Simulation summary

Within RPBE on r2SCAN geometries, vacancy-mediated Sb diffusion in RhAl in Pm3̄m (initial Sb substitution on the Rh sublattice with an Rh vacancy, most stable pair places Sb on an Al site, chemical-potential bounds set by the pure elements or zero vacancy formation energy, no other compounds considered) (remark: the same calculation in r2SCAN missed its lab check; may not be converged with the cell's size; an upper bound; diffusion in real samples may be far faster) is found to have an Ea for diffusion, equilibrium cv, Rh-rich of 4.33 eV and an Ea for diffusion, equilibrium cv, Al-rich of 2.75 eV.